DFT-PBE predicts that a Fe dopant on a Ni site in CoNiSi4 (#123) (sublattice concentration 1/4) has a substitution energy E_sub of 0.2 eV.

PBE+D3(BJ) gives a Cl dopant on a Se site (site 2 of 3) in Hf2ZrSe6 (#164) (sublattice concentration 1/24) a substitution energy E_sub of -0.8 eV.